DFT results

[r2SCAN meta-GGA] CaC2N2Se2 (C2/c): highest zone-centre vibration of the computed cell = 2072 cm⁻¹
[mBJ] SrSnSe2 (Cm): hole mass (harmonic mean over directions) = 0.170 m_e
[HSE06 hybrid DFT] YNbN2 (P63/mmc): theoretical band gap = 0.27 eV
[GGA-PBEsol] Ti5Au (Cmmm): elastic Debye temperature = 267.1 K
[GFN1-xTB (tight binding)] Al6NP2As3 (P3m1) (remark: without LO-TO splitting): highest zone-center phonon frequency = 566 cm-1
[r2SCAN meta-GGA] Ga4Bi3Sb (P-43m): volume = 31.2 Å³/atom
[OFR2] Mg2Cd5Te7 (Imm2): mean electron effective mass = 0.12 m_e
[HSE06 hybrid DFT] Ag5Sn (P-62m), -2% biaxial strain in the (0001) plane: theoretical band gap = 0.00 eV
[r2SCAN meta-GGA] TaFe2Ga (Fm-3m) (remark: without LO-TO splitting): highest zone-center phonon frequency = 303 cm-1
[DFT-LDA] Cs3RbCu2AsP (Pm) (remark: doubtful: it includes the strain energy of another functional's geometry): energy of mixing from Cs3RbCu2As2 and Cs3RbCu2P2 in the Pm structure = -3.286 meV/atom
[DFT-LDA] BaPtZnIn (R3m): formation energy = -0.56 eV/atom
[PET-OMAD-S+D3(BJ) (machine-learned potential)] Br4I3Cl (Imm2): bulk modulus = 15 GPa
[r2SCAN meta-GGA] Zr3IrRh2Zn3 (P-62m): density = 9.544 g/cm³, mean distance to the nearest neighbour = 2.661 Å, lattice constant a = 7.186 Å, lattice constant c = 3.376 Å, mean distance from the Rh site to its 9 nearest neighbours = 2.735 Å
[HSE06 hybrid DFT] MgCu2Sn (Fm-3m): volume = 16.2 Å³/atom
[GGA-PBEsol] MgZnCdSe3 (P1): formation energy = -0.81 eV/atom
[MACE-MPA-0 (machine-learned potential)] Cu3Au-type Pt3Mg: lowest optical phonon at the zone centre (negative if imaginary) = 98.20 cm⁻¹
[PET-OMAD-S (machine-learned potential)] CdHg3STe3 (Amm2), +1.6% biaxial strain in the (001) plane (remark: without LO-TO splitting): highest zone-center phonon frequency = 217 cm-1
[GGA-PBEsol] Na5CuSb2 (R-3m) (remark: without LO-TO splitting): highest zone-center phonon frequency = 260 cm-1
[GGA-PBEsol] BaSnSSe (Pmm2): theoretical band gap = 0.42 eV
[r2SCAN meta-GGA] GeSn4C (Cm), P = 3 GPa: density of states within about 0.2 eV of the Fermi level = 0.117 states/eV per atom
[SevenNet-l3i5 (machine-learned potential)] AlBN2 (R3m): volume = 8.3 Å³/atom
[GGA-PBEsol] Sc2InYN4 (R-3m): hole mass (harmonic mean over directions) = 0.402 m_e, shear modulus (Hill average) = 119.8 GPa, Young's modulus (Hill average) = 297.5 GPa, elastic constant C11 = 371.9 GPa, elastic constant C12 = 109.5 GPa
[DD-r2SCANH] ZnS (P3m1), +1% (10-10) biaxial strain: theoretical smallest direct gap = 3.793 eV; vs experiment: unstrained ZnS (zincblende, F-43m): band gap 3.66 eV (300 K)
[r2SCAN+SOC] Sr2AlAu (Amm2): formation energy = -0.53 eV/atom